formula, symmetry, case, method, result, expt.
chromic arsenate, No. 109, compare: structure, LDA, volume in the local-density approximation 9.27 Å^3/atom; LDA formation energy -1.807 eV per atom; maximum atomic moment m_max within the LDA 2.00 μ_B, "CrAsO4 (phase not stated): formation enthalpy = -1062.1 kJ/mol, or -1.8347 eV/atom (298.15 K)"
Pb2LaCl2F5, No. 44, -, r2SCANh, magnetization M 0.0 μB/atom, -
barium cerium oxide, No. 63, -, r2SCAN, magnetization M 0.0 μB/atom, -
anhydrous magnesium sulfate, No. 7, -, PBE, E_f -1.9 eV per atom, MgSO4 (phase not stated): formation enthalpy = -1311 kJ/mol (298 K)
BaNiRuAs2, No. 129, -, r2SCAN, E_f -0.8 eV per atom, -
K2RuO3, No. 63, -, r2SCAN, theoretical minimum direct band gap 0.73 eV, -
Lu2Pd2Pb, No. 127, -, r2SCAN, calculated density 12.02 g/cm^3; cohesive energy E_c 4.80 eV per atom; total density of states (TDOS) at E_F 0.517 per eV per atom, -
CdAsBr2, No. 164, -, r2SCAN+rVV10, calculated density 5.21 g/cm^3; cohesive energy E_c 2.58 eV per atom, -